Calculated properties

Task: estimate the r2SCAN result for an In atom (bonded to 5 O at 2.05 to 2.35 Å) in amorphous InGaZnO4 (cooled at 3 K/ps) (defect-free, quenched sample 5) (remark: such values missed their lab check, which had only other elements; a learned potential made the glass).
Answer: ¹¹⁵In NQCC (C_Q) -299 MHz and EFG asymmetry parameter η 0.64